DFT results

Crystal & Space group & System & Method & γ_surf [J m-2] \\
\hline
HfRuPdGa & I-4m2 & (100) surface, 10.5 Å film & PBEsol & 2.1 \\